Computed values

[HSE] wurtzite AlN (space group P63mc), Si on Al's site next to Zr on Al's site, charge +1, spin 1/2, about C1 symmetry, nucleus: Zr with 5 N at 2.03 to 2.73 Å, part of the defect and with the most spin (remark: hardly checked against measurements for such a metal; much of the isotropic part may be the PAW potential's error; the isotropic part is numerically unsure by about 3 MHz; the orbital term is left out, and may be large; the isotropic part lacks core polarization): isotropic ⁹¹Zr hyperfine coupling a = 78.7 MHz
[HSE] cubic Y2O3 (space group Ia-3), Zr_Y–Zr_Y, charge -1, spin 1/2, on the Y site with 6 O at a mean 2.28 Å and the Y site with 6 O at a mean 2.28 Å, about C1 symmetry, nucleus: Zr with 6 O at 2.10 to 2.81 Å, part of the defect, 3.49 Å from the atom with the most spin (remark: hardly checked against measurements for such a metal; much of the isotropic part may be the PAW potential's error; the isotropic part is numerically unsure by about 3 MHz; the orbital term is left out, and may be large; the isotropic part lacks core polarization): isotropic ⁹¹Zr hyperfine coupling a = -2.63 MHz
[PBEsol on HSE06 geometries] ZrSiO4 (space group I41/amd), Al on Si's site next to a vacancy of O, charge +2, spin 1/2, about C1 symmetry, nucleus: Zr with 8 O at 2.11 to 2.31 Å, 2.18 Å from the atom with the most spin (remark: the isotropic part is numerically unsure by about 3 MHz; the isotropic part lacks core polarization): isotropic ⁹¹Zr hyperfine coupling a = 9.25 MHz
[HSE] monoclinic ZrO2, Al_Zr–N_O, charge +3, spin 1/2, on the O site with 3 Zr at a mean 2.09 Å, about C1 symmetry, nucleus: Zr with 7 O at 2.03 to 2.40 Å, 3.38 Å from the atom with the most spin (remark: the isotropic part is numerically unsure by about 3 MHz; the isotropic part lacks core polarization): isotropic ⁹¹Zr hyperfine coupling a = -4.95 MHz
[r2SCAN on HSE06 geometries] HfZrO4 (space group Pc), F on O's site next to Y on Hf's site, polar orthorhombic phase, Hf and Zr in alternate (001) planes, charge +1, spin 1/2, on the O site with 2 Hf and 1 Zr at a mean 2.11 Å, about C1 symmetry, nucleus: Zr with 7 O at 2.05 to 2.24 Å, 2.17 Å from the atom with the most spin (remark: a lower, rearranged state exists; the isotropic part is numerically unsure by about 3 MHz; the isotropic part lacks core polarization; in a test radical the isotropic part was over 25% off the all-electron value): isotropic ⁹¹Zr hyperfine coupling a = 10.8 MHz
[DD-PBE0 on HSE06 geometries] o-HfO2 (space group Pca2_1), Zr_Hf–Vac_O, charge -1, spin 1/2, on the O site with 4 Hf at a mean 2.18 Å, about C1 symmetry, nucleus: Zr with 6 O at 2.10 to 2.42 Å, part of the defect and with the most spin (remark: hardly checked against measurements for such a metal; much of the isotropic part may be the PAW potential's error; the isotropic part is numerically unsure by about 3 MHz; the electron may be partly the host's own; the orbital term is left out, and may be large; the isotropic part lacks core polarization): isotropic ⁹¹Zr hyperfine coupling a = 50.5 MHz
[DD-PBE0 on HSE06 geometries] quartz (SiO2) (space group P3_221), B_Si–Zr_Si, charge 0, spin 1/2, about C1 symmetry, nucleus: Zr with 5 O at 1.91 to 2.84 Å, part of the defect, 2.06 Å from the atom with the most spin (remark: the isotropic part is numerically unsure by about 3 MHz; the isotropic part lacks core polarization): isotropic ⁹¹Zr hyperfine coupling a = 2.54 MHz
[DD-PBE0 on HSE06 geometries] A-La2O3, Si_La–Zr_La, charge +1, spin 1/2, about Cs symmetry, nucleus: Zr with 5 O at 2.04 to 2.45 Å and 1 Si at 3.09 Å, part of the defect and with the most spin (remark: hardly checked against measurements for such a metal; this charge is never the stable one; much of the isotropic part may be the PAW potential's error; the isotropic part is numerically unsure by about 3 MHz; the orbital term is left out, and may be large; the isotropic part lacks core polarization): isotropic ⁹¹Zr hyperfine coupling a = -212 MHz